DFT results

At the WC level, LiAgIn2 [#225] shows a DOS within ~0.2 eV of EF of 0.297 states/eV per atom and a ⟨vF⟩ of 12.47 10⁵ m/s.
At the vdW-DF2 level, PbRuTeO6 [P312] (at 2.5 GPa) shows a magnetic moment of 0.22 μ_B/atom.
At the SevenNet-0 (machine-learned potential) level, CoPd5 [P-62m] shows a G_VRH of 40.39 GPa, a VRH-averaged elastic modulus E of 112.3 GPa, an elastic stiffness constant C11 of 231.6 GPa, an elastic stiffness constant C12 of 158.1 GPa, an elastic stiffness constant C13 of 127.2 GPa and an elastic stiffness constant C33 of 255.8 GPa.
At the mBEEF level, SnSi4C5 [I-4m2] shows an E_form of -0.04 eV/atom.
At the DFT (PBEsol) level, Fe2AlSi2 [#164] (remark: without LO-TO splitting) shows a highest Γ-point phonon frequency of 446 cm-1.
At the PET-OMAD-S (machine-learned potential) level, Bi2Ir [#225] shows an incompressibility of 105 GPa.
At the G0W0+BSE level, Mg5CdZn2O8 [#123] (at 5 GPa) shows a n_BSE(589 nm) of 1.928.
According to AM05, MgMoN2 [P63/mmc] (+2% uniaxial strain along [0001], other dimensions held) has a softest optical mode frequency at q = 0 (negative if unstable) of 114.9 cm-1, a one-third of the trace of the high-frequency dielectric tensor of 11.28 and a n_avg (long-wavelength limit, mean over directions) of 3.358.
According to hybrid DFT (HSE06), TiTaGaC [#164] has a theoretical VBM–CBM gap of 0.00 eV.
According to DFT (PBEsol), PtCd3 [C2/m] has a softest optical mode frequency at q = 0 (negative if unstable) of 47.06 cm-1.
At the GW (G0W0 from PBEsol) level, CsCl-type CoGa (+2% biaxial strain in the (111) plane) shows a DOS within ~0.2 eV of EF of 0.728 states/eV per atom and a ⟨vF⟩ of 2.195 10⁵ m/s.
According to HSE12s, Pb5C2Ge3 [R3m] (at 4 GPa) has a cell volume per atom of 24.5 Å3/atom.
At the RPA@r2SCAN level, PtPd3 [#65] shows a relative energy E_rel (reference: Pm-3m structure) of -32.86 meV atom⁻¹.
At the DFT (r2SCAN) level, Mg4CuGa [#97] (remark: without LO-TO splitting) shows a highest Γ-point phonon frequency of 272 cm-1.
At the DFT (r2SCAN) level, ScZrV2P2 [I4mm] shows an a of 3.641 angstrom, a cell parameter along the c axis of 13.89 angstrom, a crystallographic density Dx of 5.414 g/cm³ and a ⟨dNN⟩ of 2.568 angstrom.
At the TPSS level, CoPdSn4 [#123] (remark: doubtful: it includes the strain energy of another functional's geometry) shows an E_form of -0.25 eV/atom.
According to HSE12s, CsK2AgO2 [#139] has a theoretical smallest direct gap of 3.033 eV.
At the N12 level, Mg2PN3 [Cmc21] shows an εs of 9.5.
According to DFT (r2SCAN), PtRh2Zn [Cmmm] has an E_form of -0.23 eV/atom.
At the hybrid DFT (HSE06) level, Sr4SbPBr2 [I-4m2] shows a cell volume per atom of 34.5 Å3/atom.
At the r2SCAN+SOC level, Rb2TeBr4 [#139] shows a cell volume per atom of 39.7 Å3/atom.
According to DFT (PBEsol), In2Si [#140] (on the lattice of In2Al) (remark: without LO-TO splitting) has a highest Γ-point phonon frequency of 209 cm-1.
At the DFT (r2SCAN) level, CuSiAsO [#160] shows an effective mass of electrons of 0.28 m_0.
According to mTASK, LiLuOS [#129] has a theoretical smallest direct gap of 4.985 eV.